First-principles data

Calculations on tetragonal ordered Cd<sub>0.5</sub>Hg<sub>0.5</sub>S (I-42d, No. 122) with MACE-MPA-0 (machine-learned potential) yield a formation energy from the elements of -0.39 eV/atom.
Calculations on triclinic Sc<sub>4</sub>LiMg (P-1, No. 2) with PBEsol yield a formation energy from the elements of 0.05 eV/atom.
Calculations on tetragonal ScZr<sub>2</sub>NbO<sub>8</sub> (I-4, No. 82) with HSE06 yield a formation energy from the elements of -3.37 eV/atom.
Calculations on orthorhombic V<sub>5</sub>Cu (Cmmm, No. 65) with optB88-vdW yield a formation energy from the elements of 0.08 eV/atom.
With r2SCAN, we obtain for tetragonal Ba<sub>3</sub>LaO<sub>4</sub> (I4/mmm, No. 139) a formation energy from the elements of -2.82 eV/atom.
Calculations on rhombohedral Ga<sub>3</sub>AlBN<sub>5</sub> (R3m, No. 160) with PBEsol yield a formation energy from the elements of -0.68 eV/atom.
Experimentally, HgO (Pnma) has a formation enthalpy of -90.79 kJ/mol (298 K). Calculations on rock-salt HgO (Fm-3m) with rev-vdW-DF2 yield a formation energy from the elements of -0.29 eV/atom.
Calculations on monoclinic K<sub>3</sub>LaY<sub>2</sub>Te<sub>6</sub> (C2/m, No. 12) with PET-OMAD-S (machine-learned potential) yield a formation energy from the elements of -1.37 eV/atom.